First-principles data

Compound & Symmetry & Case & Method & Average lateral strain [%] \\
\hline
Sr2TiNbO6 & P4/mmm & -1.6% [001] uniaxial strain & DFT (PBEsol) & 0.330 \\
Pb3SnSeTe3 & P4/mmm & +0.5% uniaxial strain along [110] & DFT (PBEsol) & -0.022 \\
Co3Ge2S2 & R-3m & -1.2% [0001] uniaxial strain & DFT (PBEsol) & 0.361 \\
InS & I4/mcm & -0.75% uniaxial strain along [110] & DFT-LDA & 0.221 \\
Cd2SSe & P3m1 & +1.5% [0001] uniaxial strain & DFT (PBEsol) & -0.481 \\
Ge3C & P3m1 & -1.6% [11-20] uniaxial strain & DFT (PBEsol) & 0.414 \\
W3Mo5N8 & P-3m1 & -1% [1-100] uniaxial strain & r2SCAN meta-GGA & 0.249 \\
TaMo2N3 & P-6m2 & -2% uniaxial strain along [0001] & DFT (PBEsol) & 0.540 \\